We ran r2SCAN+rVV10 on Te$_2$O$_5$ in No. 4 and found that its density is 5.78 g/cm³, its energy above competing phases is -1 meV/atom and its cohesive energy is 3.81 eV/atom. Experimentally, it has a density of 5.69 g/cm³. We ran DFT (r2SCAN) on Tb3Ag3Ga8 in Immm and found that its density is 8.57 g/cm³, its energy above competing phases is -1 meV/atom and its states at Fermi level is 0.20 per eV per atom. When KBiCu$_2$S$_3$ in No. 2 is calculated with r2SCAN+rVV10, the density is 5.13 g/cm³, the energy above competing phases is 43 meV/atom and the cohesive energy is 3.58 eV/atom. We ran DFT-PBEsol on TmBCO in Pmmm and found that its density is 7.46 g/cm³, its energy above competing phases is 10 meV/atom and its states at Fermi level is 0.28 per eV per atom. We ran DFT (r2SCAN) on LiYPdGe$_2$ in No. 119 and found that its density is 6.49 g/cm³, its energy above competing phases is -34 meV/atom, its cohesive energy is 4.31 eV/atom and its states at Fermi level is 0.30 per eV per atom. We ran DFT (r2SCAN) on Ti$_3$V$_3$Si$_2$B in No. 189 and found that its density is 4.98 g/cm³, its energy above competing phases is 40 meV/atom, its cohesive energy is 5.50 eV/atom and its states at Fermi level is 0.62 per eV per atom. We ran r2SCAN+D4 on P in No. 164 and found that its density is 2.39 g/cm³ and its energy above competing phases is 54 meV/atom. As measured, P (phase not stated) has a density of 1.82 g/cm³ (300 K). When Sr$_2$SbCl in No. 166 is calculated with DFT (r2SCAN), the density is 3.96 g/cm³, the energy above competing phases is 94 meV/atom and the cohesive energy is 3.67 eV/atom. We ran DFT (r2SCAN) on Nd$_{11}$Rh$_4$Cd$_9$ in No. 65 and found that its density is 8.07 g/cm³, its energy above competing phases is -36 meV/atom and its states at Fermi level is 0.62 per eV per atom. When Ba$_4$Ag$_3$Zn in No. 25 is calculated with r2SCAN+rVV10, the density is 5.52 g/cm³, the energy above competing phases is 13 meV/atom, the cohesive energy is 2.73 eV/atom and the states at Fermi level is 0.79 per eV per atom. We ran optB86b-vdW on beta-Ga$_2$Se$_3$ and found that its density is 5.00 g/cm³ and its energy above competing phases is -21 meV/atom. We ran r2SCAN+U on NaTaO$_3$ in No. 12 and found that its density is 6.03 g/cm³. In experiments on NaTaO3 (perovskite type, Pnma), the density is 7.119 g/cm³ (X-ray cell volume). When BiMnS$_2$Cl in No. 62 is calculated with DFT (r2SCAN), the density is 5.34 g/cm³, the energy above competing phases is -19 meV/atom and the cohesive energy is 3.49 eV/atom. When HoPt in No. 62 is calculated with DFT (r2SCAN), the density is 13.90 g/cm³, the energy above competing phases is -96 meV/atom and the states at Fermi level is 0.52 per eV per atom. We ran DFT (r2SCAN) on TiV$_3$N$_4$ in No. 221 and found that its density is 5.84 g/cm³, its energy above competing phases is 70 meV/atom, its cohesive energy is 6.16 eV/atom and its states at Fermi level is 0.49 per eV per atom. When perovskite SmScO$_3$ is calculated with DFT (r2SCAN), the density is 6.37 g/cm³ and the energy above competing phases is -24 meV/atom. We ran DFT (r2SCAN) on V$_4$AlC$_3$ MAX phase and found that its density is 5.33 g/cm³, its energy above competing phases is 13 meV/atom, its cohesive energy is 6.25 eV/atom and its states at Fermi level is 0.39 per eV per atom. Experiment gives V4AlC3 (P63/mmc) a density of 5.16 g/cm³ (theoretical density from lattice parameters). We ran vdW-DF-cx on Ca2Bi2Se5 in P-3m1 and found that its density is 6.05 g/cm³ and its energy above competing phases is 16 meV/atom. When Ir$_2$Ag in No. 164 is calculated with DFT (r2SCAN), the density is 18.09 g/cm³, the energy above competing phases is 227 meV/atom, the cohesive energy is 5.48 eV/atom and the states at Fermi level is 0.80 per eV per atom. We ran r2SCAN+rVV10 on KNb6Se8 in P-3 and found that its density is 6.61 g/cm³, its energy above competing phases is -8 meV/atom, its cohesive energy is 5.31 eV/atom and its states at Fermi level is 0.15 per eV per atom. We ran DFT (r2SCAN) on ScFeCo2 in R-3m and found that its density is 6.69 g/cm³, its energy above competing phases is 41 meV/atom and its cohesive energy is 4.75 eV/atom. When AgAsSe in Pnma is calculated with r2SCAN+rVV10, the density is 5.78 g/cm³, the energy above competing phases is 48 meV/atom, the cohesive energy is 3.04 eV/atom and the states at Fermi level is 0.08 per eV per atom. We ran r2SCAN+U on NaV$_3$O$_7$ in No. 59 and found that its density is 3.46 g/cm³ and its energy above competing phases is 36 meV/atom. We ran DFT (r2SCAN) on CuVF$_6$ in No. 2 and found that its density is 3.93 g/cm³, its energy above competing phases is -27 meV/atom and its cohesive energy is 4.36 eV/atom.